* N on O's site in a stack of amorphous Al2O3 between Ru(0001) electrodes, interface 1, a-Al2O3 side, 8.4 Å from the electrode's surface plane, site bonded to 3 Al, 10.5×10¹³ /cm²: HSE06 hybrid DFT (remark: one site in one model; run without spin) charge state q(EF = EF,electrode) -1 e, Bader electron transfer from the defect to the electrode -0.47, closest-neighbor bond length of the N atom, to Al 1.83 Å, qB(N), the net Bader charge -2.43 e
* Al on Hf's site in a stack of monoclinic HfO2(010) between W(110) electrodes, 10.5 Å from the electrode's outer plane at interface 1, in the monoclinic HfO2, at a site bonded to 7 O, 9.4×10¹³ per cm²: HSE06 hybrid DFT (remark: one site in one model) charge state q(EF = EF,electrode) -1 e, Bader electron transfer from the defect to the electrode -0.26, closest-neighbor bond length of the Al atom, to O 1.85 Å, qB(Al), the net Bader charge 2.59 e
* oxygen vacancy in TiN(001)/m-ZrO2(010)/TiN(001) stack (+5.5 O/nm²), monoclinic ZrO2 region, 9.4 Å away from the last atomic plane of the electrode at interface 2, bonded to 3×Zr, 9.2×10¹³ cm⁻²: r2SCAN meta-GGA (remark: one site in one model; another charge is nearly as low) charge state q(EF = EF,electrode) 2 e, Bader electron transfer from the defect to the electrode 0.73, shortest cross-vacancy Zr-Zr distance 3.66 Å
* Al on Hf's site in a stack of amorphous HfO2 between Ti3AlC(001) electrodes, 9.1 Å from the electrode's outer plane at interface 2, in the amorphous HfO2, at a site bonded to 7 O, 7.2×10¹³ per cm²: HSE06 hybrid DFT (remark: one site in one model; run without spin) charge state q(EF = EF,electrode) -1 e, Bader electron transfer from the defect to the electrode -0.14, closest-neighbor bond length of the Al atom, to O 1.82 Å, qB(Al), the net Bader charge 2.58 e
* O vacancy in amorphous HfO2 stack with Ru(0001) electrodes, interface 1, a-HfO2 side, 5.5 Å from the electrode's surface plane, site bonded to 3 Hf, 10.5×10¹³ /cm²: LAK (remark: one site in one model; the defect moves or rebonds away from this site; includes another atom's leaving its site) charge state q(EF = EF,electrode) 2 e, Bader electron transfer from the defect to the electrode 0.84
* substitutional F_O in the a-Al2O3-based stack between W(110) electrodes, O excess 6.2 nm⁻², interface 1, a-Al2O3 side, 8.6 Å from the electrode's surface plane, site bonded to 3 Al, 8.8×10¹³ /cm²: LAK (remark: one site in one model) charge state q(EF = EF,electrode) 1 e
* La_Ta in the TiN(001)/a-Ta2O5/TiN(001) stack with 5.2 excess O per nm², interface 1, a-Ta2O5 side, 10.3 Å from the electrode's surface plane, site bonded to 7 O, 8.6×10¹³ /cm²: LAK (remark: one site in one model) charge state q(EF = EF,electrode) -2 e, Bader electron transfer from the defect to the electrode -0.57, qB(La), the net Bader charge 2.24 e
* O vacancy in a stack of monoclinic HfO2(010) sandwiched between TiN(001) electrodes, monoclinic HfO2 region, 6.9 Å away from the last atomic plane of the electrode at interface 1, bonded to 4×Hf, 9.4×10¹³ cm⁻²: r2SCAN meta-GGA (remark: one site in one model) charge state q(EF = EF,electrode) 0.00 e, Bader electron transfer from the defect to the electrode -0.01, shortest cross-vacancy Hf-Hf distance 3.29 Å
* F_O in orthorhombic Hf0.5Zr0.5O2 between TiN(111) electrodes with 5.6 extra O per nm², (2 Hf, 1 Zr)-coordinated site in the orthorhombic Hf0.5Zr0.5O2 film, 7.1 Å off the outer plane of electrode atoms at interface no. 1, 6.3×10¹³ defects per cm²: HSE06 hybrid DFT (remark: one site in one model; includes a false magnetism of the electrode) charge state q(EF = EF,electrode) 0.00 e, Bader electron transfer from the defect to the electrode 0.00, closest-neighbor bond length of the F atom, to Hf 2.14 Å, qB(F), the net Bader charge -0.82 e
* O interstitial in a stack of monoclinic HfO2(010) between two Pt(111) electrodes, in m-HfO2, 9.6 Å from the electrode surface plane at interface 2, areal density 9.4×10¹³ cm⁻²: r2SCAN meta-GGA (remark: one site in one model) charge state q(EF = EF,electrode) -2 e, Bader electron transfer from the defect to the electrode -0.78, qB(O), the net Bader charge -1.32 e, closest-neighbor bond length of the O atom, to Hf 2.09 Å
* La_Al in an amorphous-Al2O3 stack between Mo(110) electrodes carrying 6.2×10¹⁴ additional O per cm², interface 2, a-Al2O3 side, 9.1 Å from the electrode's surface plane, site bonded to 4 O, 8.9×10¹³ /cm²: HSE06 hybrid DFT (remark: one site in one model; the defect moves or rebonds away from this site) charge state q(EF = EF,electrode) 0.00 e, Bader electron transfer from the defect to the electrode 0.05, closest-neighbor bond length of the La atom, to O 2.3 Å, qB(La), the net Bader charge 2.19 e
* O vacancy in a stack of monoclinic HfO2(010) sandwiched between Mo(110) electrodes, monoclinic HfO2 region, 8.7 Å away from the last atomic plane of the electrode at interface 1, bonded to 3×Hf, 9.4×10¹³ cm⁻²: LAK (remark: one site in one model) charge state q(EF = EF,electrode) 0.00 e, Bader electron transfer from the defect to the electrode 0.01
* O vacancy in a stack of amorphous SiO2 sandwiched between W(110) electrodes, with an excess of 1.8 O per nm², interface 1, a-SiO2 side, 5.7 Å from the electrode's surface plane, site bonded to 2 Si, 8.8×10¹³ /cm²: LAK (remark: one site in one model) charge state q(EF = EF,electrode) 0.00 e, Bader electron transfer from the defect to the electrode 0.02
* interstitial O in a stack of amorphous Al2O3 between TaN(001) electrodes with 4.8 more O per nm², 8.8 Å from the electrode's outer plane at interface 2, in the amorphous Al2O3, 8.0×10¹³ per cm²: LAK (remark: one site in one model) charge state q(EF = EF,electrode) -2 e, Bader electron transfer from the defect to the electrode -0.80, qB(O), the net Bader charge -1.74 e
* O vacancy in a stack of orthorhombic Hf0.5Zr0.5O2 between W(001) electrodes with 6.0 more O per nm², (1 Hf, 2 Zr)-coordinated site in the orthorhombic Hf0.5Zr0.5O2 film, 7.1 Å off the outer plane of electrode atoms at interface no. 1, 7.5×10¹³ defects per cm²: r2SCAN meta-GGA (remark: one site in one model; only metastable here) charge state q(EF = EF,electrode) 1 e, Bader electron transfer from the defect to the electrode 0.38, d_min(Hf–Zr) across the vacancy 3.60 Å
* interstitial H in a stack of amorphous SiO2 between Mo(110) electrodes with 1.8 more O per nm², 7.1 Å from the electrode's outer plane at interface 1, in the amorphous SiO2, 8.9×10¹³ per cm²: LAK (remark: one site in one model) charge state q(EF = EF,electrode) 0.00 e, Bader electron transfer from the defect to the electrode -0.03, qB(H), the net Bader charge 0.64 e